formula, system, functional, remark, Ta-C distance in the transition state (breaking bond) [Å], magnitude of the transition state's imaginary frequency (rigid slab) [cm-1], net Bader charge on the adsorbate in the transition state [e], zero-point correction to the forward barrier [eV]
Ta(CH₃)₃Cl₂(a) → Ta(CH₃)₂Cl₂(a) + CH₃(a) on Al-terminated Al₃Ta(110) with 5.0 adsorbed C₂H₅ per nm², cell cross-section 1.4 nm^2, rev-vdW-DF2, "the barrier may be too high, as the path starts above the reactants' lowest state; a lower path may have been missed; DFT didn't follow the whole path", 3.31, 13, -0.38, -0.02